When Cl₂F₂HgK₂ in #55 is calculated with r²SCAN, the energy spacing of the two uppermost valence bands is 0.00 eV.
When O₃Rb₂Te in #12 is calculated with r²SCAN, the energy spacing of the two uppermost valence bands is 0.05 eV.
When SmEr3S6 in P21/m is calculated with r²SCAN, the energy spacing of the two uppermost valence bands is 0.35 eV.
When BiK₄La₃O₈ in #166 is calculated with r²SCAN, the energy spacing of the two uppermost valence bands is 0.71 eV.
We ran r2SCAN+rVV10 on O₂Rb₃Tl in #59 and found that its energy spacing of the two uppermost valence bands is 0.00 eV.
When Br₅Cs₂MgRb in #71 is calculated with r2SCAN+rVV10, the energy spacing of the two uppermost valence bands is 0.04 eV.
When Cu₂S₄Tl₂Zr in #12 is calculated with r²SCAN, the energy spacing of the two uppermost valence bands is 0.25 eV.
When SrCd2UO6 in R3 is calculated with r²SCAN, the energy spacing of the two uppermost valence bands is 0.02 eV.
We ran r2SCAN+rVV10 on AuI₂K₃ in #71 and found that its energy spacing of the two uppermost valence bands is 0.52 eV.
When Ba₂H₄Ni in #15 is calculated with r²SCAN, the energy spacing of the two uppermost valence bands is 0.00 eV.
We ran r²SCAN on BF₅Mg in #15 and found that its energy spacing of the two uppermost valence bands is 0.00 eV.
When Cs2TlYF6 in Fm-3m is calculated with r²SCAN, the energy spacing of the two uppermost valence bands is 2.18 eV.
We ran r2SCAN+rVV10 on Br₈HgSr₃ in #166 and found that its energy spacing of the two uppermost valence bands is 0.00 eV.
We ran r²SCAN on Ba₆Ga₄O₁₅Sc₂ in #13 and found that its energy spacing of the two uppermost valence bands is 0.00 eV.
When hexagonal BH₄Li is calculated with r²SCAN, the energy spacing of the two uppermost valence bands is 0.00 eV.
When Cd2Ge2As3P in C2 is calculated with r2SCAN+rVV10, the energy spacing of the two uppermost valence bands is 0.15 eV.